DFT results

## O_ad on free-standing ML SnO
HSE06 results
remark: not checked against measurements
binding energy of the free neutral atom to the sheet (positive if bound): 3.75 eV

## Al atom adsorbed on the surface of a freestanding 1T-HfSe₂ monolayer
rev-vdW-DF2 results
remark: depends on the cell's size; not checked against measurements
binding energy of the free neutral atom to the sheet (positive if bound): 2.44 eV

## Br adatom defect in free-standing monolayer WSe₂ (2H phase)
r2SCAN+rVV10 results
remark: not checked against measurements
binding energy of the free neutral atom to the sheet (positive if bound): 0.83 eV

## W adatom defect in free-standing monolayer WTe₂ (2H phase)
r2SCAN+rVV10 results
remark: the same atoms are lower as another defect; not checked against measurements
binding energy of the free neutral atom to the sheet (positive if bound): 1.38 eV